wurtzite AlN(0001) film sandwiched between Ti-terminated TiN(111) electrodes under short-circuit conditions, 8 cation planes thick, rock-salt TiN strained to fit the film, abrupt single-domain model, with 1/3 N removed for each outermost cation at its top interface, polarized toward the top interface by RPBE on r2SCAN+rVV10 geometries (remark: the same calculation in HSE06 missed its lab check; sensitive to spin) → electron barrier (interface that the polarization points away from) 1.85 eV, electron barrier (interface that the polarization points toward) 1.61 eV, hole barrier (interface that the polarization points away from) 2.48 eV, hole barrier (interface that the polarization points toward) 2.73 eV
interstitial H near the HfO2/In-terminated InAs(001) interface, 4.7 Å into the amorphous HfO2 from interface 2, the lower cation-terminated (001) face of InAs against HfO2, bonded to 1 O at charge +1, bonded to 2 Hf at charge -1 by TASK (remark: one site in one model; shallow levels aren't counted) → stable charge across the gap of InAs 1 e
Mo(110) surface with a 1/2 ML (2×1) oxygen overlayer in threefold sites, surface Mo atom (bonded to O and 10 Mo, and to 2 C of the adsorbate; 1.0 Å below the adsorbate-free surface's top heavy atom) beside intact adsorbed tricarbonyl(1,3-cyclohexadiene)ruthenium, 0.89 nm⁻² coverage by RPBE ΔSCF on r2SCAN+rVV10 geometries (remark: its lab check passed, but had no case like this; a bond of the surface opens) → core-level Mo 3d5/2 binding energy (from the Fermi level, calibrated to one measured line) 228.28 eV, core-level Mo 3d5/2 binding-energy shift (relative to the substrate's own line) 0.39 eV
c-Si, S_Si-Se_Si pair, charge +1, spin 1/2, about C3v symmetry, nucleus: Si with 4 Si at 2.35 to 2.36 Å, 3.86 Å from the atom with the most spin, mean of 3 alike by DD-PBE0 on HSE06 geometries (remark: probably depends on the cell's size; sensitive to the k-mesh) → net spin on the atom (in its Voronoi cell) 0.006 electrons
gas-phase reaction AlH(CH3)2 + (CH3)3CNH2 → AlH((CH3)3CNH)(CH3) + CH4 by transition-state theory with Eckart tunneling on PW6B95-D3(BJ)//ωB97X-D3(BJ) (remark: the same calculation in ωB97M-V missed its lab check on rates) → log10 of the rate constant in cm³ molecule⁻¹ s⁻¹ (100 °C, high-pressure limit) -17.0, log10 of the rate constant in cm³ molecule⁻¹ s⁻¹ (200 °C, high-pressure limit) -16.7, log10 of the rate constant in cm³ molecule⁻¹ s⁻¹ (300 °C, high-pressure limit) -16.5, log10 of the rate constant in cm³ molecule⁻¹ s⁻¹ (400 °C, high-pressure limit) -16.2
β-Ga2O3 (space group C2/m, No. 12), Fe_Ga-Ge_Ga pair, energetically preferred configuration in each charge state by DFT (r2SCAN) (remark: the pair may not be bound; the supercell may bias an open shell's anisotropy; not checked against measurements) → slope of the formation energy with tensile biaxial strain in the (001) plane (charge +2, Fermi level at the valence band top) 39 meV/%, slope of the formation energy with tensile strain under uniaxial stress along [100] (charge +2, Fermi level at the valence band top) 35 meV/%
P on Si's site with added H near the interface of SiO2 on Si0.75Ge0.25(001) strained to Si, at a depth of 3.5 Å in the Si0.75Ge0.25 from interface 1 by hybrid DFT (HSE06) (remark: one site in one model; the passivant doesn't stay bonded at the defect; this method missed its lab check) → transition level above valence band of Si0.75Ge0.25 (+2/0) 0.09 eV
3C-GaP, Zn_Ga-Zn_Ga pair, charge -1, spin 1/2, about C2v symmetry, nucleus: P with 2 Ga at 2.32 Å and 2 Zn at 2.39 Å, with the most spin by hybrid DFT (HSE06) (remark: probably depends on the cell's size; the isotropic part lacks core polarization) → isotropic ³¹P hyperfine coupling a 39.1 MHz, axial ³¹P hyperfine coupling b (A∥ = a + 2b) 93.4 MHz
reaction of the OH⁻ anion with TaO(OH)2–OTaO(OH)2 (model compound for Ta2O5) that cleaves the Ta–O linkage in water, 2 additional explicit water molecules, 1 M etchant, hydrolysis by PBE0-D3(BJ)/SMD//B3LYP-D4 (remark: this method missed its lab check; the change with temperature is unreliable; rough, as its top isn't a saddle; the metal has fewer neighbors than in many solids, so may react far more easily than its film; the metal may hold too few waters; ωB97M-V's barriers on metals are below measured ones; forms with a further bridge, which can be much lower, were left out) → log10 of the Eyring rate per bond in s⁻¹ (80 °C, 1 mol/L of etchant) 6.4
monoclinic HfO2 (space group P21/c, No. 14), C_O-Lu_Hf pair, charge +2, spin 1/2, on the O site with 3 Hf at a mean 2.08 Å, about C1 symmetry, nucleus: Lu with 6 O at 2.13 to 2.28 Å and 1 C at 2.65 Å, part of the defect, 2.65 Å from the atom with the most spin by PBEsol on HSE06 geometries → net spin on the atom (in its Voronoi cell) 0.002 electrons
wurtzite (B4) ZnO with a bare (10-10) surface, surface Zn atom (bonded to H and 3 O; 0.9 Å below the adsorbate-free surface's top heavy atom) beside the adsorbed product of the step SiH3* → SiH2* + H* (earlier: SiH3(NiPr2) dissociates at its bond to NiPr2), 0.75 nm⁻² coverage by HSE06 ΔSCF on r2SCAN+rVV10 geometries (remark: its lab check passed, but had no case like this; its calibration, in a metal, may not carry over; the product may have lower forms) → core-level Zn 2p3/2 binding energy (from the vacuum level of the adsorbate-free surface, calibrated to one measured line) 1026.72 eV
ZnTe (F-43m) with Br on 1.56% of the Te sites (2.8×10²⁰ cm⁻³), periodic array of neutral dopants, at the undoped r2SCAN+rVV10 lattice, no spin-orbit coupling by TASK on r2SCAN geometries (remark: the same calculation in HSE06 missed its lab check) → rise of the absorption edge (undoped host with as many electrons in rigid bands) 0.432 eV, optical effective mass (undoped host with as many electrons in rigid bands) 0.251 m_e, unscreened plasma energy (undoped host with as many electrons in rigid bands) 1.24 eV